DFT results

## Ti3Ni2Si3 (space group Cmcm), neutral Ni vacancy defect, simulation box of 48 atoms
vdW-DF2 results
density of states N(E) averaged over approximately EF ± 0.4 eV: 0.690 states/eV per atom

## Mg5GaSn (space group P4/mmm), neutral Mg vacancy defect (14-fold site), simulation box of 28 atoms
HSE06 results
density of states N(E) averaged over approximately EF ± 0.4 eV: 0.224 states/eV per atom

## Zr5TiN6 (space group P-3m1)
PBEsol results
density of states N(E) averaged over approximately EF ± 0.4 eV: 0.340 states/eV per atom

## Nb2VW (space group P4/mmm)
HSE06 results
remark: not the ground state; doubtful
density of states N(E) averaged over approximately EF ± 0.4 eV: 1.064 states/eV per atom